First-principles data

Crystal	Case	Method	Remark	Result
MgCp2 adsorbed on W(110), with half a layer of O in threefold hollows (2×1)	coverage 0.88 per nm², intact	vdW-DF2	not checked against measurements; partly dissociated, with a bond stretched by over 18%	adsorption energy (negative if bound) -0.99 eV
RhCl₃* on O-precovered Rh(111), 9.9 O nm⁻²	1.01 nm² surface supercell	RPBE//rev-vdW-DF2	the same calculation in rev-vdW-DF2 missed its lab check on clean surfaces; the layer rearranges into a higher form than its reference, and a lower one may exist; the search may have missed a lower arrangement of the layer	adsorption energy E_ads (negative = bound) -0.53 eV
AlCl₂F(ads) on NiAl(100) with Al termination	-	optB88-vdW//rev-vdW-DF2	the same calculation in rev-vdW-DF2 missed its lab check	adsorption energy E_ads (negative = bound) -2.82 eV; formation energy referenced to solid Al and gas-phase HCl, HF and H₂ -6.37 eV
N-(trimethylsilyl)dimethylamine on clean Nb(110)	undissociated, 0.81 molecules/nm²	vdW-DF2	the same calculation in r2SCAN+rVV10 missed its lab check	adsorption energy (negative if bound) -0.56 eV
Mo(N(CH3)2)4 adsorbed on Mo(321) precovered with 5.4 Si per nm²	1.67 nm² cell	optB88-vdW//rev-vdW-DF2	the same calculation in rev-vdW-DF2 missed its lab check on clean surfaces	adsorption energy E_ads (negative = bound) -1.42 eV
O₂ on fluorinated hex-La₂O₃(0001), 15.0 F per nm²	undissociated, 0.83 molecules/nm²	rev-vdW-DF2//r2SCAN+rVV10	not checked against measurements; one of several forms of this termination; the surface is metastable, as it has a lower form	adsorption energy (negative if bound) -0.12 eV
SiH₃N(C(CH₃)(NCH₃))(CH₃) on Co/Si-terminated CoSi₂(110)	-	optB88-vdW//rev-vdW-DF2	the same calculation in rev-vdW-DF2 missed its lab check; some starts fell apart, so it may be short-lived	adsorption energy E_ads (negative = bound) -1.09 eV; ΔE_form (ref. CH₄(g), NH₃(g), SiH₄(g), H₂(g)) 3.09 eV
SiH₄ on Ru(10-15) in the presence of preadsorbed acac (1.8 ligands/nm²)	1.69 nm² cell, acac: acetylacetonate	r2SCAN+rVV10//rev-vdW-DF2	the same calculation in rev-vdW-DF2 missed its lab check on clean surfaces; an adsorbed state may be short-lived; it may split as it lands	adsorption energy E_ads (negative = bound) -3.66 eV
otherwise bare ZrN(100) slab with adsorbed acetic acid	undissociated, 0.73 molecules/nm²	r2SCAN+rVV10	this method missed its lab check; at best metastable, as a reacted form is lower in r2SCAN+rVV10	adsorption energy (negative if bound) -1.76 eV
CHF₃ on chlorinated m-HfO₂(-111) with 2.3 on-top and 6.9 bridge-bonded Cl per nm²	undissociated, 0.76 molecules/nm²	RPBE-D3//r2SCAN+rVV10	not checked against measurements	adsorption energy (negative if bound) -0.18 eV
ZrCl₄ on unpassivated GaP(110)	undissociated, 0.80 molecules/nm²	ωB97M-V//r2SCAN+rVV10	the same calculation in r2SCAN+rVV10 missed its lab check	adsorption energy (negative if bound) -1.58 eV
Sn(NMe2)4 adsorbed on hydroxylated wurtzite ZnO(10-10), with 3.0 terminal OH, 3.0 bridging OH and 3.0 H2O per nm²	undissociated, 0.75 molecules/nm²	ωB97M-V//r2SCAN+rVV10	not checked against measurements; at best metastable, as a reacted form is lower in r2SCAN+rVV10	adsorption energy (negative if bound) -1.14 eV
SiMe3(NHSiMe3) adsorbed on chlorinated rutile TiO2(110), with 2.6 terminal Cl and 2.6 bridging Cl per nm²	undissociated, 0.87 molecules/nm²	rev-vdW-DF2//r2SCAN+rVV10	not checked against measurements; depends on the slab's thickness	adsorption energy (negative if bound) -0.76 eV
ZrCl₄ on GaN(0001) with H bonded to the outermost Ga layer, one free Ga site per four	undissociated, 0.95 molecules/nm²	rev-vdW-DF2//r2SCAN+rVV10	not checked against measurements; the slab has an unscreened polarization field; a bond of the surface opens	adsorption energy (negative if bound) -1.81 eV
CH₃ on Si-terminated NbSi₂(10-12) with 7.8 preadsorbed CH₃O per nm²	1.53 nm² surface supercell	rev-vdW-DF2	this method missed its lab check on clean surfaces; the surface itself rearranges; the layer rearranges into a higher form than its reference, and a lower one may exist	adsorption energy E_ads (negative = bound) -1.69 eV; adsorption energy difference from the bare surface (positive if weaker) 0.86 eV
H₂ on the Al-terminated (110) surface of Al₃Ta precovered with 6.5 I/nm²	1.4 nm² surface supercell	RPBE//rev-vdW-DF2	the same calculation in rev-vdW-DF2 missed its lab check on clean surfaces; the layer has a lower arrangement that the search missed	adsorption energy E_ads (negative = bound) 0.01 eV; adsorption energy difference from the bare surface (positive if weaker) 0.00 eV